1. gallium molybdenum nitride Ga₂Mo₆N₉ in No. 189: r2SCAN crystallographic density Dx 6.49 g/cm3, decomposition energy (negative if stable) 150 meV per atom, cohesive energy (E_coh) 5.31 eV atom⁻¹, electronic DOS g(EF) 0.13 per eV per atom
2. barium lead hafnium oxide Ba₂PbHf₂O₇ in No. 129: r2SCAN crystallographic density Dx 8.50 g/cm3, decomposition energy (negative if stable) 89 meV per atom, cohesive energy (E_coh) 6.46 eV atom⁻¹
3. K3O in P63/mcm: r2SCAN+D3 crystallographic density Dx 1.23 g/cm3, decomposition energy (negative if stable) 61 meV per atom, electronic DOS g(EF) 0.38 per eV per atom
4. Pd₂Cd₃ intermetallic in No. 12: r2SCAN+rVV10 crystallographic density Dx 10.54 g/cm3, decomposition energy (negative if stable) 86 meV per atom, cohesive energy (E_coh) 2.88 eV atom⁻¹, electronic DOS g(EF) 0.35 per eV per atom
5. Sn₁₆OTe₁₅ in No. 229: HSEsol crystallographic density Dx 6.68 g/cm3, decomposition energy (negative if stable) 99 meV per atom
6. Mg4CdIn4Ga2O8(PO4)4 in C2/m: r2SCAN+rVV10 crystallographic density Dx 5.07 g/cm3, cohesive energy (E_coh) 5.16 eV atom⁻¹
7. BaCu2VO5 in P212121: r2SCAN crystallographic density Dx 5.12 g/cm3, decomposition energy (negative if stable) 74 meV per atom, cohesive energy (E_coh) 5.23 eV atom⁻¹
8. HfZr₂TaC₂N₂ in No. 65: r2SCAN crystallographic density Dx 10.35 g/cm3, decomposition energy (negative if stable) 37 meV per atom, cohesive energy (E_coh) 7.72 eV atom⁻¹, electronic DOS g(EF) 0.30 per eV per atom
9. Ba5Hg3O in P4/nmm: r2SCAN+rVV10 crystallographic density Dx 7.12 g/cm3, decomposition energy (negative if stable) 33 meV per atom, cohesive energy (E_coh) 2.81 eV atom⁻¹, electronic DOS g(EF) 0.57 per eV per atom
10. Ti₂CN in No. 123: r2SCAN crystallographic density Dx 5.17 g/cm3, decomposition energy (negative if stable) 6 meV per atom, cohesive energy (E_coh) 6.94 eV atom⁻¹, electronic DOS g(EF) 0.31 per eV per atom
11. ytterbium yttrium hafnium selenide YbY₂HfSe₆ in No. 146: r2SCAN crystallographic density Dx 6.05 g/cm3, decomposition energy (negative if stable) 63 meV per atom, cohesive energy (E_coh) 5.14 eV atom⁻¹
12. Na2MgGeTe4 in I-42m: r2SCAN+rVV10 crystallographic density Dx 3.83 g/cm3, decomposition energy (negative if stable) 126 meV per atom, cohesive energy (E_coh) 2.90 eV atom⁻¹
13. Sc₂BrF₅ in No. 123: r2SCAN crystallographic density Dx 2.91 g/cm3, cohesive energy (E_coh) 5.57 eV atom⁻¹
14. strontium beryllium bismuth hydride SrBeBiH in No. 156: r2SCAN crystallographic density Dx 6.29 g/cm3, decomposition energy (negative if stable) -8 meV per atom, cohesive energy (E_coh) 3.14 eV atom⁻¹
15. Ca₃C₃Se in No. 187: r2SCAN crystallographic density Dx 2.94 g/cm3, decomposition energy (negative if stable) 95 meV per atom, cohesive energy (E_coh) 5.29 eV atom⁻¹
16. NbO(AsO₄) in No. 14: r2SCAN crystallographic density Dx 3.91 g/cm3, decomposition energy (negative if stable) -47 meV per atom, cohesive energy (E_coh) 5.47 eV atom⁻¹
17. Ta₇Ni₁₈Pd₃ intermetallic in No. 12: r2SCAN crystallographic density Dx 12.53 g/cm3, decomposition energy (negative if stable) 28 meV per atom, cohesive energy (E_coh) 5.75 eV atom⁻¹, electronic DOS g(EF) 0.36 per eV per atom
18. Hf₃AlC₂ MAX phase: r2SCAN crystallographic density Dx 10.65 g/cm3, decomposition energy (negative if stable) -1 meV per atom, cohesive energy (E_coh) 7.22 eV atom⁻¹, electronic DOS g(EF) 0.22 per eV per atom [expt.: density 10.65 g/cm³ (theoretical density from lattice parameters)]
19. NaTi6O11 in C2/m: r2SCAN crystallographic density Dx 3.73 g/cm3, cohesive energy (E_coh) 6.47 eV atom⁻¹, electronic DOS g(EF) 0.251 per eV per atom
20. Pr7CoNi28Ru6 in P-6: r2SCAN crystallographic density Dx 8.93 g/cm3, electronic DOS g(EF) 0.852 per eV per atom
21. zirconium dibromide in No. 2: r2SCAN+rVV10 crystallographic density Dx 5.04 g/cm3, decomposition energy (negative if stable) 60 meV per atom, cohesive energy (E_coh) 4.44 eV atom⁻¹ [expt.: ZrBr2 (phase not stated): density 5 g/cm³]
22. indium gallium tin phosphide In₁₈Ga₁₇Sn₂P₃₅ in No. 25, spin-paired calculation: r2SCANh crystallographic density Dx 4.56 g/cm3
23. strontium hafnium nitride SrHfN₂ in No. 129: r2SCAN crystallographic density Dx 7.33 g/cm3, cohesive energy (E_coh) 6.05 eV atom⁻¹
24. V2B5 in R-3m, no spin: r2SCAN crystallographic density Dx 4.74 g/cm3, cohesive energy (E_coh) 6.30 eV atom⁻¹, electronic DOS g(EF) 0.351 per eV per atom